First-principles data

| Formula | System | Method | Remark | Result |
|---|---|---|---|---|
| a free-standing (100) film of 6 cation layers cut from polar orthorhombic (Pca21) ZrO2 | polar axis c, 1×2 cell, bare, doped with 1 Ce for Zr per 51 Å² cell, dopants in the middle layers | r²SCAN+rVV10 | not checked against measurements; the doped film is only metastable | solution energy (taking up fluorite CeO2 and giving off monoclinic ZrO2) 0.584 eV per Ce; magnitude of the change on doping in the vacuum-level step 0.06 eV |
| M-phase (P21/c) Hf0.5Zr0.5O2 (-111) film with 6 layers of metal ions and vacuum on both sides | Hf and Zr in alternate planes, bare, doped with 1 Ce for Hf per 44 Å² cell, dopants in the second cation layer | one-shot HSE06 on r²SCAN+rVV10 orbitals and geometries | not checked against measurements | solution energy (taking up fluorite CeO2 and giving off monoclinic HfO2) 0.756 eV per Ce |